r²SCAN gives RhSi in P213 (B20 structure, in tension along [111], other stresses relaxed) a transverse strain (along [2-1-1], at 1% tensile strain) of -0.3 %, a transverse strain (along [2-1-1], at 2.5% tensile strain) of -0.8 %, a transverse strain (along [2-1-1], at 5% tensile strain) of -1.5 %, a transverse strain (along [2-1-1], at 7.5% tensile strain) of -2.2 %, a transverse strain (along [2-1-1], at 10% tensile strain) of -2.9 % and a transverse strain (along [2-1-1], at 12.5% tensile strain) of -3.4 %.
r²SCAN predicts that an ordered alloy with Sn substituting for 1 of 8 In atoms in InP (indium phosphide) in F-43m (electrically neutral F-43m cell of In7SnP8, tensile test along [111], fully relaxed apart from the imposed strain) has a transverse strain (perpendicular to the load and to [1-10], at 15% tensile strain) of -2.8 %, a transverse strain (perpendicular to the load and to [1-10], at 17.5% tensile strain) of -2.9 %, a transverse strain (perpendicular to the load and to [1-10], at 18.8% tensile strain) of -2.9 % and a transverse strain (perpendicular to the load and to [1-10], at 20% tensile strain) of -2.8 %.